First-principles data

We ran rev-vdW-DF2 on Ti(CH3)2 adsorbed on TiN(100) exposing both N and Ti atoms and found that its shortest Ti–N bond length between adsorbate and surface is 1.88 Å, its shortest Ti_ads–Ti_surf distance is 2.89 Å, its shortest C–Ti bond length between adsorbate and surface is 2.42 Å, its Ti–C bond length in the adsorbate is 2.10 Å and its largest C-H bond length inside the adsorbate is 1.13 Å.